Simulation summary

| crystal | case | method | remark | result |
|---|---|---|---|---|
| amorphous Al2O3 on bixbyite In2O3(001) | O atom (bonded to 2 Al at 1.70 to 1.72 Å with an angle of 132°; 2.9 Å from the defect's centre; 4.7 Å into the amorphous Al2O3 from the interface) at an O vacancy (charge +2; 1.9 Å into the amorphous Al2O3 from the interface) in a stack | r2SCAN ΔSCF on HSE06 geometries | atoms' shifts narrowly missed their lab check; one small model of the interface; includes a wider rearrangement of the stack | E_B(O 1s, with defect) − E_B(O 1s, same atom without defect) -1.35 eV |
| amorphous indium gallium zinc oxide with an atomic ratio of In:Ga:Zn = 1:2:1 | O atom (neighbours Zn at 1.92 Å (which has 3 O), Ga at 2.00 Å (4 O), Zn at 2.10 Å (5 O), In at 2.11 Å (4 O); 2.46 Å from the defect) at an O vacancy holding one H (charge +1; as H on metal; the missing O was bonded to 1 In, 1 Ga and 1 Zn; nearest metals Ga at 1.8 Å, Zn at 2.3 Å, In at 2.6 Å, Ga at 3.2 Å and Zn at 3.3 Å) | HSE06 ΔSCF on r2SCAN geometries | not checked against measurements; a learned potential made the glass; without the cell's charged background, about 0.2 eV higher per unit of positive charge | core-electron binding energy shift ΔCEBE of O 1s from the O mean in the defect-free film 0.65 eV |
| amorphous ZrO2 on an amorphous Al2O3 substrate | O atom (bonded to 3 Zr at 2.11 to 2.23 Å; 4.4 Å from the defect's centre; 3.6 Å into the amorphous ZrO2 from the other interface) at an O vacancy (charge 0; 4.1 Å into the amorphous ZrO2 from the interface) in a stack | PBEsol ΔSCF on HSE06 geometries | atoms' shifts narrowly missed their lab check; one small model of the interface; includes a wider rearrangement of the stack | E_B(O 1s, with defect) − E_B(O 1s, same atom without defect) 0.08 eV; initial-state term of ΔE_B(O 1s) relative to the same atom in the defect-free model 0.16 eV; final-state contribution to the O 1s core-level shift relative to the same atom without the defect -0.08 eV |
| amorphous indium gallium zinc oxide with an atomic ratio of In:Ga:Zn = 2:3:1 | hydroxyl's O at interstitial H (charge +1) | HSE06 ΔSCF on r2SCAN geometries | a learned potential made the glass; without the cell's charged background, about 0.2 eV higher per unit of positive charge; some sites aren't minima in HSE06; some sites include a lasting rearrangement of the glass | chemical shift of the O 1s binding energy with respect to its average in the defect-free film, averaged over the 9 O atoms bound to 1 In and 1 Ga 1.36 eV; chemical shift of the O 1s binding energy with respect to its average in the defect-free film, averaged over the 3 O atoms bound to 1 In and 2 Ga 1.57 eV; mean O 1s binding energy of the 4 sites bound to 1 In, 1 Ga and 1 Zn minus that of all O atoms in the defect-free film 1.30 eV |
| GaN(1-100)–SiO2 interface structure | O atom (bonded to 1 Si at 1.60 Å and 1 Ga at 1.84 Å with an angle of 130°; 5.0 Å from the defect's centre; 0.9 Å into the amorphous SiO2 from the interface) at an N vacancy (charge +1; 3.4 Å into the GaN from the interface) in a stack | r2SCAN ΔSCF on HSE06 geometries | atoms' shifts narrowly missed their lab check; one small model of the interface | O 1s CLS vs. mean BE inside defect-free a-SiO2 -0.70 eV |
| HfO2/SiO2 on Si0.75Ge0.25(001) strained to Si | O atom (bonded to 2 Si at 1.61 to 1.64 Å with an angle of 145°; 3.5 Å from the defect's centre; 1.0 Å into the amorphous SiO2 from the Si0.75Ge0.25/SiO2 interface at the channel's upper face) at an O vacancy with added H and OH (charge 0; 0.2 Å into the amorphous SiO2 from the Si0.75Ge0.25/SiO2 interface at the channel's upper face) in a stack | PBEsol ΔSCF on HSE06 geometries | atoms' shifts narrowly missed their lab check; one small model of the interface; the alloy is an ordered stand-in | E_B(O 1s, with defect) − E_B(O 1s, same atom without defect) 0.14 eV; initial-state term of ΔE_B(O 1s) relative to the same atom in the defect-free model 0.16 eV; final-state contribution to the O 1s core-level shift relative to the same atom without the defect -0.02 eV |
| amorphous Hf0.5Zr0.5O2 on an amorphous SiO2 substrate | O atom (bonded to 2 Hf at 2.04 to 2.21 Å and 1 Zr at 2.06 Å; 5.1 Å from the defect's centre; 2.8 Å into the amorphous Hf0.5Zr0.5O2 from the interface) at an O vacancy (charge -2; 5.6 Å into the amorphous Hf0.5Zr0.5O2 from the interface) in a stack | r2SCAN ΔSCF on HSE06 geometries | atoms' shifts narrowly missed their lab check; one small model of the interface; includes a wider rearrangement of the stack | E_B(O 1s, with defect) − E_B(O 1s, same atom without defect) -0.26 eV |
| HfO2-on-SiO2 dielectric stack on the (001) surface of silicon | O atom (bonded to 3 Hf at 2.02 to 2.35 Å; 1.8 Å from the defect's centre; 4.9 Å into the amorphous HfO2 from the SiO2/HfO2 interface nearest the channel's lower face) at an O vacancy (charge +2; 4.5 Å into the amorphous HfO2 from the SiO2/HfO2 interface nearest the channel's upper face) in a stack | r2SCAN ΔSCF on HSE06 geometries | atoms' shifts narrowly missed their lab check; one small model of the interface; includes a wider rearrangement of the stack; a final state kept from drawing electrons into an empty level; includes this model's interface dipole | ΔBE of O 1s (reference: mean line inside the a-SiO2 on top of the channel, defect absent) -1.66 eV |
| amorphous Ga2O3 | O atom (neighbours Ga at 1.87 Å (which has 4 O), Ga at 1.93 Å (6 O), Ga at 1.94 Å (3 O); 2.72 Å from the defect) at an O vacancy with one H 3.0 Å away (charge -1; as H on metal; the missing O was bonded to 3 Ga; the metals nearest to the vacant site are Ga at 1.5 Å, Ga at 1.8 Å, Ga at 2.3 Å, Ga at 3.2 Å and Ga at 3.5 Å) | HSE06 ΔSCF on r2SCAN geometries | not checked against measurements; a learned potential made the glass; metals trap two of the electrons; without the cell's charged background, about 0.2 eV higher per unit of positive charge | core-electron binding energy shift ΔCEBE of O 1s from the O mean in the defect-free film -0.16 eV |
| amorphous In-Ga-Zn oxide (In:Ga:Zn = 5:1:3) | O atom (of a hydroxyl; neighbours Ga at 1.97 Å (which has 4 O), In at 2.16 Å (5 O), Zn at 2.35 Å (5 O); H at 0.994 Å; 0.99 Å from the defect) at interstitial H (charge +1; as a hydroxyl; nearest metals Ga at 2.3 Å, In at 2.5 Å, Ga at 2.8 Å, In at 2.9 Å and Zn at 3.0 Å) | r2SCAN ΔSCF | a learned potential made the glass; includes a lasting rearrangement of the glass; without the cell's charged background, about 0.2 eV higher per unit of positive charge | core-electron binding energy shift ΔCEBE of O 1s from the O mean in the defect-free film 1.74 eV |
| amorphous InGaZnO4 | hydroxyl's O at interstitial H (charge +1) | r2SCAN ΔSCF | a learned potential made the glass; without the cell's charged background, about 0.2 eV higher per unit of positive charge; some sites aren't minima in HSE06; some sites include a lasting rearrangement of the glass | mean O 1s core-level binding-energy shift over 66 sites (relative to the O mean in the defect-free film) 1.40 eV; O 1s binding energy minus its mean over O atoms in the defect-free film, lowest of 66 sites 0.44 eV; highest of 66 site-resolved oxygen 1s binding-energy shifts, with the oxygen mean in the defect-free film taken as zero 2.35 eV; ΔE_B(O 1s) relative to the O average in the defect-free film (mean of the 4 sites coordinated to 2 In) 0.68 eV |
| amorphous indium gallium zinc oxide with an atomic ratio of In:Ga:Zn = 5:1:6 | O atom (of those within 4 Å) whose 1s level changes most at an O vacancy holding one H (charge -1; with two electrons trapped on metals) | LAK ΔSCF on r2SCAN geometries | not checked against measurements; a learned potential made the glass; without the cell's charged background, about 0.2 eV higher per unit of positive charge; most sites may ionize in a larger cell; some sites aren't minima in HSE06; some sites include a lasting rearrangement of the glass; most sites are probably less stable than at charge +1 | mean O 1s core-level binding-energy shift over 28 sites (relative to the O mean in the defect-free film) -0.32 eV; O 1s binding energy minus its mean over O atoms in the defect-free film, lowest of 28 sites -1.40 eV; highest of 28 site-resolved oxygen 1s binding-energy shifts, with the oxygen mean in the defect-free film taken as zero 0.76 eV |